crystal  case  functional  remark  electrostatic potential step ΔV (upper minus lower vacuum) [V]
ML SnS2/ML In2Te3 vdW heterostructure (In2Te3 in the polar α-In2Se3 phase)  2×2 on √3×√3 cells, rotated by 30°, the polar layer strained to fit, the polar layer's dipole away from SnS2, which lies on its sixfold side  rev-vdW-DF2  not checked against measurements; rough, as the gap is nearly or fully closed  -0.982
ML HfSe2/ML In2S3 vdW heterostructure (In2S3 in the polar α-In2Se3 phase)  1×1 on 1×1 cells, the polar layer strained to fit, the polar layer's dipole towards HfSe2, which lies on its fourfold side  optB86b-vdW  not checked against measurements  1.491
single-layer SnSe2 stacked on polar single-layer CuBiP2Se6  √3×√3 on 1×1 cells, rotated by 30°, the polar layer strained to fit, the polar layer's dipole towards SnSe2, which lies on its side with the Cu  HSE06-D3(BJ) on r2SCAN+rVV10 geometries  not checked against measurements  0.179